First-principles data

## YScO3 [P63cm], at 300 K
r2SCAN meta-GGA results
lattice thermal conductivity within one 100 nm grain (a): 7.0 W/(m K)
lattice thermal conductivity within one 100 nm grain (b): 7.0 W/(m K)
lattice thermal conductivity within one 100 nm grain (c): 5.6 W/(m K)

## Ca2PdF6 [Cmce, #64], for T = 300 K
r2SCAN meta-GGA results
lattice thermal conductivity within one 100 nm grain (a): 2.4 W/(m K)
lattice thermal conductivity within one 100 nm grain (b): 3.4 W/(m K)
lattice thermal conductivity within one 100 nm grain (c): 3.3 W/(m K)

## Ag2NiF4 [Pbam, #55], for T = 300 K
r2SCAN+U results
lattice thermal conductivity within one 100 nm grain (a): 1.1 W/(m K)
lattice thermal conductivity within one 100 nm grain (b): 0.75 W/(m K)
lattice thermal conductivity within one 100 nm grain (c): 1.9 W/(m K)

## InGeS3 [P-31m, #162], for T = 600 K
r2SCAN+rVV10 results
lattice thermal conductivity within one 100 nm grain (a): 2.5 W/(m K)
lattice thermal conductivity within one 100 nm grain (b): 2.5 W/(m K)
lattice thermal conductivity within one 100 nm grain (c): 0.59 W/(m K)

## AgMg2GaSe4 [I-42m, #121], for T = 300 K
r2SCAN+rVV10 results
lattice thermal conductivity within one 100 nm grain (a): 1.5 W/(m K)
lattice thermal conductivity within one 100 nm grain (b): 1.5 W/(m K)
lattice thermal conductivity within one 100 nm grain (c): 1.4 W/(m K)

## CdSnSbAs [Cc, #9], for T = 300 K
r2SCAN+rVV10 results
lattice thermal conductivity within one 100 nm grain (a): 2.3 W/(m K)
lattice thermal conductivity within one 100 nm grain (b): 2.2 W/(m K)
lattice thermal conductivity within one 100 nm grain (c): 2.1 W/(m K)

## Ca2PdNbO6 [P21/m, #11], for T = 300 K
r2SCAN meta-GGA results
lattice thermal conductivity within one 100 nm grain (a): 3.8 W/(m K)
lattice thermal conductivity within one 100 nm grain (b): 4.5 W/(m K)
lattice thermal conductivity within one 100 nm grain (c): 3.3 W/(m K)

## NdAl3(BO3)4 [R32], at 300 K
r2SCAN meta-GGA results
lattice thermal conductivity within one 100 nm grain (a): 7.8 W/(m K)
lattice thermal conductivity within one 100 nm grain (b): 7.8 W/(m K)
lattice thermal conductivity within one 100 nm grain (c): 7.0 W/(m K)

## YScTeO6 [P-31c, #163], for T = 600 K
r2SCAN meta-GGA results
lattice thermal conductivity within one 100 nm grain (a): 3.8 W/(m K)
lattice thermal conductivity within one 100 nm grain (b): 3.8 W/(m K)
lattice thermal conductivity within one 100 nm grain (c): 3.1 W/(m K)

## K6CoSe4 [P63mc], at 300 K
r2SCAN+rVV10 results
lattice thermal conductivity within one 100 nm grain (a): 0.79 W/(m K)
lattice thermal conductivity within one 100 nm grain (b): 0.79 W/(m K)
lattice thermal conductivity within one 100 nm grain (c): 0.88 W/(m K)

## CuAu-ordered copper aluminum disulfide, for T = 600 K
r2SCAN meta-GGA results
lattice thermal conductivity within one 100 nm grain (a): 3.2 W/(m K)
lattice thermal conductivity within one 100 nm grain (b): 3.2 W/(m K)
lattice thermal conductivity within one 100 nm grain (c): 1.7 W/(m K)

## InSbO4 (indium antimonate) [P21/c, #14], for T = 600 K
r2SCAN meta-GGA results
lattice thermal conductivity within one 100 nm grain (a): 6.3 W/(m K)
lattice thermal conductivity within one 100 nm grain (b): 6.1 W/(m K)
lattice thermal conductivity within one 100 nm grain (c): 7.0 W/(m K)

## Sr3Cu2Zn2As4 [P-3m1], at 300 K
r2SCAN meta-GGA results
lattice thermal conductivity within one 100 nm grain (a): 3.7 W/(m K)
lattice thermal conductivity within one 100 nm grain (b): 3.7 W/(m K)
lattice thermal conductivity within one 100 nm grain (c): 1.3 W/(m K)

## Rb2NaMnF6 [I4/mmm, #139], for T = 300 K
r2SCAN+U results
lattice thermal conductivity within one 100 nm grain (a): 1.4 W/(m K)
lattice thermal conductivity within one 100 nm grain (b): 1.4 W/(m K)
lattice thermal conductivity within one 100 nm grain (c): 1.5 W/(m K)

## CaGa4O7 [C2/c, #15], for T = 300 K
r2SCAN meta-GGA results
lattice thermal conductivity within one 100 nm grain (a): 4.1 W/(m K)
lattice thermal conductivity within one 100 nm grain (b): 3.7 W/(m K)
lattice thermal conductivity within one 100 nm grain (c): 6.7 W/(m K)

## NiCo2SiO4 [Cm, #8], for T = 600 K
r2SCAN+U results
lattice thermal conductivity within one 100 nm grain (a): 2.5 W/(m K)
lattice thermal conductivity within one 100 nm grain (b): 4.0 W/(m K)
lattice thermal conductivity within one 100 nm grain (c): 2.6 W/(m K)

## Sr2PrSbO6 [P21/c, #14], for T = 600 K
r2SCAN meta-GGA results
lattice thermal conductivity within one 100 nm grain (a): 1.4 W/(m K)
lattice thermal conductivity within one 100 nm grain (b): 1.3 W/(m K)
lattice thermal conductivity within one 100 nm grain (c): 1.3 W/(m K)

## Ga2AlN3 [Imm2, #44], for T = 600 K
r2SCAN meta-GGA results
lattice thermal conductivity within one 100 nm grain (a): 32 W/(m K)
lattice thermal conductivity within one 100 nm grain (b): 18 W/(m K)
lattice thermal conductivity within one 100 nm grain (c): 20 W/(m K)

## AgScW2O8 [C2/c], at 600 K
r2SCAN meta-GGA results
lattice thermal conductivity within one 100 nm grain (a): 1.9 W/(m K)
lattice thermal conductivity within one 100 nm grain (b): 1.3 W/(m K)
lattice thermal conductivity within one 100 nm grain (c): 2.5 W/(m K)

## ZnSn(BO3)2 [R-3], at 300 K
r2SCAN meta-GGA results
lattice thermal conductivity within one 100 nm grain (a): 7.4 W/(m K)
lattice thermal conductivity within one 100 nm grain (b): 7.4 W/(m K)
lattice thermal conductivity within one 100 nm grain (c): 5.0 W/(m K)

## ScAsO3 [C2/c, #15], for T = 600 K
r2SCAN meta-GGA results
lattice thermal conductivity within one 100 nm grain (a): 2.5 W/(m K)
lattice thermal conductivity within one 100 nm grain (b): 1.7 W/(m K)
lattice thermal conductivity within one 100 nm grain (c): 2.7 W/(m K)

## TiRhSn [Cm], at 600 K
r2SCAN meta-GGA results
lattice thermal conductivity within one 100 nm grain (a): 2.9 W/(m K)
lattice thermal conductivity within one 100 nm grain (b): 3.3 W/(m K)
lattice thermal conductivity within one 100 nm grain (c): 2.2 W/(m K)

## defect chalcopyrite CdIn2Te4 [I-4], at 600 K
r2SCAN+rVV10 results
lattice thermal conductivity within one 100 nm grain (a): 0.89 W/(m K)
lattice thermal conductivity within one 100 nm grain (b): 0.89 W/(m K)
lattice thermal conductivity within one 100 nm grain (c): 0.95 W/(m K)

## LaInO3 [P63cm], at 600 K
r2SCAN meta-GGA results
lattice thermal conductivity within one 100 nm grain (a): 3.3 W/(m K)
lattice thermal conductivity within one 100 nm grain (b): 3.3 W/(m K)
lattice thermal conductivity within one 100 nm grain (c): 3.5 W/(m K)